First-principles data

r2SCAN gives a (001) slab of RhPt (space group #129) (thickness t = 7.7 Å) a mean distance to the nearest neighbour of 2.675 Å, a distance between the film's outermost nuclei of 5.609 Å and a shortest distance between two atoms of 2.640 Å.
HSE06 gives $\mathrm{Pb_{Sn}}$ (next to 3 Ni and 3 Pd) in PdAuNiSn$_{2}$ (space group #156) (1 out of 12) a substitution energy of 0.7 eV.
r2SCAN gives Ba2Ag4Sn3Bi (space group P-4m2) a density of states within about 0.4 eV of the Fermi level of 0.445 states/eV per atom.
r2SCAN+SOC gives $\mathrm{Vac_{N}}$[0] (site 4 of 4) in V$_{2}$W$_{3}$CN$_{4}$ (space group #156) (periodic cell with 40 atoms) a density of states within about 0.4 eV of the Fermi level of 0.294 states/eV per atom.